AgAl (space group P-6m2) (at a (0001) biaxial strain of -0.8%) was studied in DFT (LDA), where its lattice constant a equals 2.874 Å and its lattice constant c equals 4.362 Å.